Simulation summary

Nd2Re3B6 (space group C2/c, monoclinic) by DFT (r2SCAN) -> mean imaginary dielectric constant ε₂ due to interband transitions at wavelengths of 800 to 2500 nm 25
Ca4PtSn3 (space group Pmm2, orthorhombic) by DFT (r2SCAN) -> mean imaginary dielectric constant ε₂ due to interband transitions at wavelengths of 800 to 2500 nm 15
Sc2Pd3Si2 (space group Pbam, orthorhombic) by DFT (r2SCAN) -> mean imaginary dielectric constant ε₂ due to interband transitions at wavelengths of 800 to 2500 nm 27
Cu3Ag (space group C2/m, monoclinic) by DFT (r2SCAN) -> mean imaginary dielectric constant ε₂ due to interband transitions at wavelengths of 800 to 2500 nm 13
Ca2ScHfAs4 (space group P2/m) by DFT (r2SCAN) -> mean imaginary dielectric constant ε₂ due to interband transitions at wavelengths of 800 to 2500 nm 13
Nb3O (space group R-3c, rhombohedral) by DFT (r2SCAN) -> mean imaginary dielectric constant ε₂ due to interband transitions at wavelengths of 800 to 2500 nm 46
Ba2Pt6BAs (space group R-3m, rhombohedral) by DFT (r2SCAN) -> mean imaginary dielectric constant ε₂ due to interband transitions at wavelengths of 800 to 2500 nm 34
Sr3Ga2Ge3 (space group Cmcm, orthorhombic) by DFT (r2SCAN) -> mean imaginary dielectric constant ε₂ due to interband transitions at wavelengths of 800 to 2500 nm 19